fluorite-type PtSn2
functional: GGA-PBEsol
electronic DOS in a window of about ±0.2 eV centered on the Fermi energy: 0.338 states/eV per atom
Fermi velocity averaged over the Fermi surface: 9.037 10⁵ m/s
directionally averaged bare plasma frequency: 5.894 eV
direction-averaged resistivity scaling figure of merit (ρ0λ): 13.86 10⁻¹⁶ Ω m²

CsCl-type ScRu
functional: GGA-PBEsol
electronic DOS in a window of about ±0.2 eV centered on the Fermi energy: 0.896 states/eV per atom
Fermi velocity averaged over the Fermi surface: 5.321 10⁵ m/s
directionally averaged bare plasma frequency: 7.552 eV
direction-averaged resistivity scaling figure of merit (ρ0λ): 6.243 10⁻¹⁶ Ω m²